Computed values

## tetragonal Au₈Hf (#139)
PBEsol results
density of states within about 0.2 eV of the Fermi energy: 0.446 states/eV per atom

## trigonal MoTiSnS₆ (#156), at the lattice parameters of SnZrMoS₆
r2SCAN+rVV10 results
density of states within about 0.2 eV of the Fermi energy: 0.259 states/eV per atom

## La4PtCu2Pd (Pmm2)
PBEsol results
density of states within about 0.2 eV of the Fermi energy: 0.981 states/eV per atom

## tetragonal RuSi (ruthenium monosilicide) (#129)
HSE06 results
density of states within about 0.2 eV of the Fermi energy: 0.293 states/eV per atom
avg. Fermi velocity vF: 6.197 10⁵ m/s

## tetragonal NiCo₄Fe₄Mn (#99)
vdW-DF2 results
density of states within about 0.2 eV of the Fermi energy: 1.188 states/eV per atom
near-EF spin polarization: -8.60 %
largest local magnetic moment (spin contribution): 2.439 Bohr magnetons

## 211 MAX phase vanadium aluminum carbide, +2.25% isotropic strain within the (10-10) plane
r2SCAN results
density of states within about 0.2 eV of the Fermi energy: 0.567 states/eV per atom
E_strained − E_unstrained: 14.07 meV/atom
average of the two in-plane principal stresses (tension taken as positive): 8.174 GPa

## Re2SSeTe2 (P3m1)
r2SCAN+rVV10 results
density of states within about 0.2 eV of the Fermi energy: 0.853 states/eV per atom

## tetragonal TaHfBa₂O₆ (#123), +1% isotropic strain within the (110) plane
BLYP results
density of states within about 0.2 eV of the Fermi energy: 0.242 states/eV per atom